Computed values

MS0 run on MgHf2Ir3 [P4/mmm], (101) surface, 15.0 Å film finished: density of states within about 0.2 eV of the Fermi level = 0.447 states/eV per atom
PBEsol run on Zr3Mo3N4 [R32], Ti substituting for Zr, 1 in 12 finished: density of states within about 0.4 eV of the Fermi level = 0.511 states/eV per atom